| compound | space group | system | functional | remark | result |
|---|---|---|---|---|---|
| scandium uranium nitride ScU<sub>4</sub>N<sub>5</sub> | I4/mmm, no. 139 | - | r²SCAN | the magnetic order is undecided | largest site-resolved magnetic moment 1.42 μB; magnetisation μ<sub>0M</sub> 0.00 T; modulus of the electron spin polarization P(E<sub>F</sub>) 0.00 %; min(E<sub>non</sub>-FM) − E<sub>FM</sub> -3 meV per magnetic atom |
| intermetallic Ta<sub>3</sub>W<sub>2</sub> | I4/mmm, no. 139 | (112) surface | GGA-PBEsol | - | workfunction 4.37 eV |